Calculated properties

1. Si (silicon), complex of a substitutional Al impurity and a substitutional Au impurity, charge -1, spin 1/2, about Cs symmetry, nucleus: Si with 4 Si at 2.36 Å, 3.82 Å from the atom with the most spin, mean of 2 alike: HSE06 (remark: the isotropic part lacks core polarization) principal ²⁹Si hyperfine value (smallest in size) -18.7 MHz, principal ²⁹Si hyperfine value (middle in size) -19.3 MHz, principal ²⁹Si hyperfine value (largest in size) -31.5 MHz
2. reaction H2* → 2 H* on Mo(110) precovered with 1.1 PhEt per nm², 1.75 nm² cell, PhEt: ethylbenzene: rev-vdW-DF2 (remark: this method missed its lab check on clean surfaces' barriers; the clean surface's cell may differ in width) energy of the transition state less that on the clean surface, both relative to the gas 0.00 eV
3. 4H-silicon carbide, Mg incorporated on the Si sublattice, 4H polytype, charge -2, C3v symmetry, local vibrational mode: the highest of 4, mostly of atoms other than the defect's Mg, 2-fold degenerate: r²SCAN (remark: may lie within the host's longitudinal optical band) harmonic wavenumber 968 cm-1
4. anatase TiO2 with 1 V for Ti and 1 N for O in 8 formula units, lowest arrangement found, stress-free, space group Cm: HSE06 on r2SCAN+rVV10 geometries (remark: not checked against measurements) theoretical band gap 3.02 eV
5. α-quartz silicon dioxide in P3_221, complex of N incorporated on the O sublattice and a H interstitial, charge +1, spin 1/2, about C1 symmetry, nucleus: O with 2 Si at 1.58 to 1.62 Å, 2.77 Å from the atom with the most spin: r2SCAN on HSE06 geometries quadrupole coupling eQVzz/h of ¹⁷O -5.21 MHz, net spin on the atom (in its Voronoi cell) 0.026 electrons
6. Mo(CO)3(NH3)⁺ + CO + 2e⁻ channel in electron ionization of gas-phase Mo(CO)4(NH3): r2SCAN-D4//ωB97X-D3(BJ) (remark: not checked against measurements) thermochemical threshold energy at 0 K 9.10 eV
7. ZrO2 in the amorphous state, reaction Zr-O + H2 → Zr-H + H-O of one molecule with one Zr-O bond, at one 2.16 Å bond picked for a low product, with the attacked Zr bonded to 6 O, and the leaving O to 3 Zr at angles of 101° and 102° to the bond: transition-state theory on r2SCAN+rVV10 (remark: not checked against measurements; a learned potential made the glass; other bonds change too; the search is unsure in glasses with a metal; the attacked bond doesn't fully break; includes a lasting rearrangement of the glass; no tunnelling or back reaction) log10 of the rate per bond in s⁻¹ (in equilibrium with the gas at 1 bar, 400 °C) -3.5, log10 of the rate per bond in s⁻¹ (in equilibrium with the gas at 1 bar, 900 °C) 0.6
8. W(110) (clean surface), reaction HfCp(NMe2)3 → Hf(C5H5)(NMe2)2* + NMe2* (HfCp(NMe2)3 = (cyclopentadienyl)tris(dimethylamido)hafnium) at a full inhibitor layer of butanethiol (bound by BuSH → C4H9* + S* + ½ H2; 2.7 per nm²), 1.48 nm² cell: r2SCAN+rVV10 (remark: an unconfirmed saddle; the inhibitors move aside, over an unknown barrier) reacting Hf-N distance at the transition state 3.14 Å, reacting N-W distance at the transition state 2.13 Å
9. gaseous SiCl3OCH3, 10 Pa in 100 Pa of N2: unimolecular rate theory on PBE0-D3(BJ) (remark: the same calculation in ωB97M-V missed its lab check on main-group rates) log10 of the total one-step unimolecular decomposition rate in s⁻¹ (100 °C) -33.4, log10 of the total one-step unimolecular decomposition rate in s⁻¹ (200 °C) -23.6, log10 of the total one-step unimolecular decomposition rate in s⁻¹ (300 °C) -17.1, log10 of the total one-step unimolecular decomposition rate in s⁻¹ (400 °C) -12.1, temperature at which the total one-step unimolecular decomposition rate reaches 0.01 s⁻¹ 735 °C
10. α-Al2O3(0001) (initially bare) at a coverage of 7.3 HCl/nm², reaction HCl(g) → HCl(surface, split or whole), 1.37 nm² cell: HSE06//r2SCAN+rVV10 (remark: not checked against measurements; a rebuilt layer, which a real surface needn't reach) mean reaction energy (from zero up to this coverage) -1.35 eV, mean reaction energy (from 5.1 per nm² up to this coverage) -0.24 eV
11. CaSi in Cmcm, 0.2 at.% excess Si: RPBE + transition-state theory with r2SCAN vibrations (remark: the same calculation in r2SCAN missed its lab check on diffusion in compounds; a lower path may exist) Arrhenius activation energy at 300 °C of the net-transport (not tracer) diffusivity of Si (along a) 0.90 eV, log10 of the net-transport (not tracer) diffusivity of Si in cm²/s at 100 °C (along a) -18.6, log10 of the net-transport (not tracer) diffusivity of Si in cm²/s at 300 °C (along a) -14.3, log10 of the net-transport (not tracer) diffusivity of Si in cm²/s at 400 °C (along a) -13.1
12. Pt_2/c-TaN(100) (clean surface, distorted cubic substrate), lowest form found, unreacted with the surface: PBEsol (remark: the same calculation in r2SCAN+rVV10 missed its lab check; rests on an intact structure that is metastable against reacting with the surface; a soft, vacancy-free slab, unlike the real crystal) binding energy per atom against isolated adatoms (positive if bound) 0.30 eV, energy to detach one atom as an isolated adatom 0.60 eV, energy per atom relative to the bulk metal 0.95 eV